Task: estimate the PBE result for Pt2Ni2Ga3Al3 in Pm.
Answer: E_f -0.6 eV atom⁻¹

Q: What does PBE give for C2K2Pd in P-3m1 (uniaxial [0001] strain of +2.4%)?
A: The V/N is 25 Å³ per atom.

Task: estimate the PBEsol+D3(BJ) result for SnGeO4 in Cmmm.
Answer: V/N 11 Å³ per atom

Q: What does PBEsol give for N2SiZn in P3m1 (uniaxial [0001] strain of +0.5%)?
A: The cell parameter a is 3.041 Å, the c lattice constant is 5.236 Å, the volumetric mass density is 4.811 g cm⁻³, the ⟨d_NN⟩ is 1.782 Å, the shortest Si–X distance (X in the first shell) is 1.656 Å and the longest Si–neighbour distance in the first coordination sphere is 1.656 Å.

Q: What does LDA give for Ti6TaVC4 in Cm?
A: The theoretical E_gap is 0.0 eV.

Task: estimate the PET-OMAD-S (machine-learned potential) result for N2NbTa in Imm2 ((100) in-plane biaxial strain of -3%).
Answer: E(ε) − E(0) 42.74 meV/atom and mean biaxial stress (tension positive) -22.17 GPa

Q: What does PBEsol give for Co5Ge2Si3 in P4/mmm ((001) in-plane biaxial strain of +1.5%)?
A: The magnetic moment per atom is 0.3 μB per atom.

Task: estimate the PET-OMAD-S+D3(BJ) (machine-learned potential) result for AsClTi in P3m1 ((0001) in-plane biaxial strain of +0.5%) (remark: without LO-TO splitting).
Answer: highest Γ-point phonon frequency 305 1/cm